Cs3TlU2Te6 (C2/m); r²SCAN+rVV10; distance between the nearest uranium and tellurium atoms 3.08 Å; distance between the nearest thallium and tellurium atoms 3.36 Å; distance between the nearest cesium and tellurium atoms 3.66 Å
rhombohedral La₃Pt₈Sb (R3m, no. 160); r2SCAN; smallest platinum–platinum separation d_min 2.70 Å; distance between the nearest platinum and antimony atoms 2.70 Å; distance between the nearest lanthanum and platinum atoms 3.03 Å
orthorhombic Y₆MgZn₂ (Immm, no. 71); r2SCAN; smallest zinc–zinc separation d_min 2.51 Å; distance between the nearest yttrium and zinc atoms 2.90 Å; distance between the nearest yttrium and magnesium atoms 3.18 Å
triclinic Sr₃Ca₃Ru₄O₁₄ (P1, no. 1); r2SCAN; distance between the nearest ruthenium and oxygen atoms 1.94 Å; distance between the nearest calcium and oxygen atoms 2.28 Å; distance between the nearest strontium and oxygen atoms 2.36 Å
triclinic C₂H₁₂N₂O₁₆S₃U₂ (P1, no. 1); r²SCAN+rVV10; distance between the nearest nitrogen and hydrogen atoms 1.02 Å; distance between the nearest hydrogen and carbon atoms 1.08 Å; distance between the nearest sulfur and oxygen atoms 1.45 Å; distance between the nearest uranium and oxygen atoms 1.76 Å
Ca2YTe3 (Immm); r²SCAN+rVV10; distance between the nearest yttrium and tellurium atoms 3.10 Å; distance between the nearest calcium and tellurium atoms 3.12 Å
hexagonal LaAuZn (P6̄m2, no. 187); r2SCAN; distance between the nearest gold and zinc atoms 2.66 Å; distance between the nearest lanthanum and zinc atoms 3.27 Å
hexagonal Gd₃CoAl₃Ge₂ (P6̄2m, no. 189); r2SCAN; distance between the nearest cobalt and aluminum atoms 2.63 Å; distance between the nearest aluminum and germanium atoms 2.77 Å; distance between the nearest gadolinium and cobalt atoms 2.79 Å
tetragonal LaCu₂Ge₂ (I4/mmm, no. 139); r2SCAN; distance between the nearest copper and germanium atoms 2.46 Å; distance between the nearest lanthanum and germanium atoms 3.25 Å
cubic RhInSn (F4̄3m, no. 216); r2SCAN; distance between the nearest rhodium and indium atoms 2.74 Å; distance between the nearest rhodium and tin atoms 2.74 Å
Cu5S2Cl2 (C2/m); r2SCAN; distance between the nearest copper and sulfur atoms 2.21 Å; distance between the nearest copper and chlorine atoms 2.31 Å
triclinic Au₂InAsSe₄ (P1, no. 1); r²SCAN+rVV10; distance between the nearest gold and selenium atoms 2.44 Å; distance between the nearest arsenic and selenium atoms 2.45 Å; distance between the nearest indium and selenium atoms 2.54 Å
FePt6Cu2 (P42/mnm); r2SCAN; distance between the nearest iron and platinum atoms 2.61 Å; distance between the nearest platinum and copper atoms 2.66 Å
ZnPtTaO6 (P42nm); r2SCAN; distance between the nearest platinum and oxygen atoms 1.95 Å; distance between the nearest tantalum and oxygen atoms 1.97 Å; distance between the nearest zinc and oxygen atoms 2.05 Å
tetragonal Ba₂MgZn₄Si₃ (P4̄m2, no. 115); r2SCAN; distance between the nearest zinc and silicon atoms 2.56 Å; distance between the nearest magnesium and zinc atoms 2.70 Å; distance between the nearest barium and silicon atoms 3.35 Å
Co4Ir3 (Immm); r2SCAN; distance between the nearest cobalt and iridium atoms 2.56 Å